Simulation summary

Sc₂PBi in P6₃/mmc, #194 (+0.5% biaxial strain in the (11-20) plane) was studied in r2SCAN+SOC, where its density of states within about 0.2 eV of the Fermi level equals 0.470 states/eV per atom, its energy relative to the unstrained cell equals 0.517 meV/atom and its mean in-plane stress, positive in tension equals 0.641 GPa.
Ba2NiCd in R3m was studied in DFT (r2SCAN), where its density of states within about 0.2 eV of the Fermi level equals 0.839 states/eV per atom and its mean Fermi velocity equals 3.024 10⁵ m/s.
V2Ru in P-3m1 (on the lattice of Ta2Ru) was studied in DFT (r2SCAN), where its density of states within about 0.2 eV of the Fermi level equals 0.698 states/eV per atom, its Drude plasma energy (mean over directions) equals 3.540 eV, its Drude plasma energy (in the basal plane) equals 3.403 eV, its Drude plasma energy (along c) equals 3.798 eV, its resistivity times mean free path, ρλ (mean over directions) equals 17.02 10⁻¹⁶ Ω m² and its resistivity times mean free path, ρλ (in the basal plane) equals 18.31 10⁻¹⁶ Ω m².
Within r2SCAN+D3(BJ), ZrSnS2Te2 in P3m1 (+1.5% uniaxial strain along [11-20], other dimensions held) is found to have a density of states within about 0.2 eV of the Fermi level of 0.143 states/eV per atom, an energy relative to the unstrained cell of 1.591 meV/atom and a uniaxial stress, positive in tension of 1.293 GPa.
Nb2WMoC4 in Cm was studied in hybrid DFT (HSE06), where its density of states within about 0.2 eV of the Fermi level equals 0.351 states/eV per atom.
FeCu₂Sn₄ in I4/mmm, #139 was studied in WC+SOC, where its density of states within about 0.2 eV of the Fermi level equals 0.479 states/eV per atom.
SrLaO₄ in Cm, #8 (+1.5% biaxial strain in the (100) plane) was studied in WC (remark: doubtful: the average over energy may be far from the value at the Fermi level itself, and can even change the other way), where its density of states within about 0.2 eV of the Fermi level equals 1.120 states/eV per atom.
CrIr₅ in Cmmm, #65 was studied in DFT (PBEsol) (remark: doubtful: two programs disagree under PBEsol), where its density of states within about 0.2 eV of the Fermi level equals 0.777 states/eV per atom and its largest spin moment on one atom equals 1.150 μB.
ZrTe in Fm3̄m, #225 was studied in MGGAC, where its density of states within about 0.2 eV of the Fermi level equals 0.992 states/eV per atom and its mean Fermi velocity equals 5.821 10⁵ m/s.
Within DFT (r2SCAN), Ta2Au in I4/mcm is found to have a density of states within about 0.2 eV of the Fermi level of 0.667 states/eV per atom, a Drude plasma energy (mean over directions) of 3.542 eV, a Drude plasma energy (in the basal plane) of 3.079 eV, a Drude plasma energy (along c) of 4.321 eV, a resistivity times mean free path, ρλ (mean over directions) of 16.67 10⁻¹⁶ Ω m² and a resistivity times mean free path, ρλ (in the basal plane) of 21.21 10⁻¹⁶ Ω m².
Within mBEEF, full-Heusler TiMn₂Si (remark: doubtful) is found to have a density of states within about 0.2 eV of the Fermi level of 0.655 states/eV per atom, a mean Fermi velocity of 2.481 10⁵ m/s, a spin polarisation near the Fermi level of -99.03 % and a largest spin moment on one atom of 1.335 μB.
Within HISS, C54 TiSi₂ (+2% biaxial strain in the (010) plane) is found to have a density of states within about 0.2 eV of the Fermi level of 0.279 states/eV per atom.
Ba₂Ni₂SnSbGe₄ in Amm2, #38 (on the lattice of Ba2Pt2SnSbGe4) was studied in mTASK, where its density of states within about 0.2 eV of the Fermi level equals 0.354 states/eV per atom.
Within hybrid DFT (HSE06), ScZrAu6 in P4/mmm is found to have a density of states within about 0.2 eV of the Fermi level of 0.610 states/eV per atom.
Within N12, LaPtSb in P6₃mc, #186 is found to have a density of states within about 0.2 eV of the Fermi level of 0.306 states/eV per atom.
Hf₃NbC₄ in Pm3̄m, #221 was studied in hybrid DFT (HSE06), where its density of states within about 0.2 eV of the Fermi level equals 0.151 states/eV per atom, its shear modulus (Hill average) equals 206.2 GPa, its Young's modulus (Hill average) equals 492.3 GPa, its elastic constant C11 equals 546.0 GPa, its elastic constant C12 equals 128.8 GPa and its elastic constant C44 equals 204.6 GPa.